Within rMS-RPBEl, yttrium monoaluminate (Pnma) (uniaxial strain ∥ [100]: +2.4%) is found to have a computed E_g of 6.0 eV.

Ba2 Cu1 Ir1 (R3m) (at a pressure of 2 GPa) was studied in PET-OMAD-S (machine-learned potential) (remark: without LO-TO splitting), where its highest optical phonon frequency at Γ equals 214 cm⁻¹.

Within hybrid DFT (HSE06), Ag2 In4 Ni1 (R-3m) is found to have a density of states within about 0.2 eV of the Fermi energy of 0.398 states/eV per atom.

Nb2Cu (P21/m) was studied in r2SCAN+SOC, where its density of states within about 0.2 eV of the Fermi energy equals 0.787 states/eV per atom.

hexagonal Ga2S3 (P61) (+1% biaxial strain in the (0001) plane) was studied in GW (G0W0@PBEsol), where its computed direct band gap equals 3.049 eV. Experimentally, unstrained Ga2S3 (Cc) has a band gap of 3.2 eV.

Within r2SCAN+D4, Al3 B2 In1 P6 (P3m1) is found to have a V/N of 18 Å³ per atom.

Al1 Lu1 Ni4 (F-43m) was studied in hybrid DFT (HSE06), where its density of states within about 0.2 eV of the Fermi energy equals 0.531 states/eV per atom.

theta-Al2Cu (I4/mcm) was studied in DFT (r2SCAN), where its density of states within about 0.2 eV of the Fermi energy equals 0.317 states/eV per atom.

Within TM, Mg2 O3 Zn1 (I4/mmm) (uniaxial strain ∥ [001]: -1.6%) is found to have a strain energy E_s of 2.061 meV atom⁻¹ and a uniaxial stress σ (positive in tension) of -4.282 GPa.

κ-Co3AlC was studied in PBEsol+DMFT, where its computed E_g equals 0.0 eV.

Within DFT (r2SCAN), Co1 H2 Ti2 (I4/mmm) is found to have a V/N of 10 Å³ per atom.

Al4 Cu1 Hg1 (P4/mmm) was studied in hybrid DFT (HSE06), where its computed E_g equals 0.0 eV.

Ag1 Au1 Bi4 (P4/mmm) was studied in DFT-PBEsol, where its bulk modulus B equals 70 GPa.

Cd3 Ge1 N1 (Pm-3m) was studied in DFT-PBEsol, where its V/N equals 18 Å³ per atom.

Within DFT (LDA), Sc2SbS (P-6m2) is found to have a θ_D from the mean sound velocity of 393.2 K.

Cd2 Mg1 Pb1 S1 Se3 (Pm) was studied in BEEF-vdW (remark: without LO-TO splitting), where its highest optical phonon frequency at Γ equals 326 cm⁻¹.